| Formula | Space group | System | Theory | Remark | Result |
|---|---|---|---|---|---|
| trigonal Co₃RhIr₂(112̄0) surface | P3m1 | d_slab = 5.3 Å | HSE | doubtful | work function 4.66 eV |
| hexagonal BiIn₂Ni₃ | P6̄m2 | neutral Ni-on-Bi antisite defect, 36 atoms per supercell | N12 | - | density of states within about 0.4 eV of the Fermi level 0.596 states/eV per atom |
| monoclinic ordered Fe₄NiIn₀.₅Ga₁.₅ | Pm | - | PET-OMat-S (machine-learned potential) | - | bulk modulus 137 GPa |
| VMo4Ge3 | I4/mcm | - | GGA-PBEsol | - | elastic constant C33 377.1 GPa; elastic constant C44 105.6 GPa; Poisson's ratio (Hill average) 0.290; longitudinal speed of sound in a polycrystal 6.358 km/s; transverse speed of sound in a polycrystal 3.457 km/s; elastic Debye temperature 471.4 K |
| tetragonal ordered In₀.₆Ga₀.₄Te(110) surface | I4/mmm | d_slab = 9.1 Å | r2SCAN+SOC | - | work function 4.66 eV |
| monoclinic Ti₅Se₈ | C2/m | S atom occupying a Se lattice site (site 3 of 3), sublattice concentration 1/16 | optB88-vdW | - | substitution energy -0.70 eV |
| tetragonal Ga₃ZnCa(100) surface | I4mm | d_slab = 4.1 Å | HSE | - | density of states within about 0.2 eV of the Fermi level 0.374 states/eV per atom |
| Ta4Co5 | I4/mmm | (100) surface, 4.0 Å film | MVS | - | density of states within about 0.2 eV of the Fermi level 1.082 states/eV per atom; spin polarisation near the Fermi level -33.03 %; largest spin moment on one atom 1.802 μB |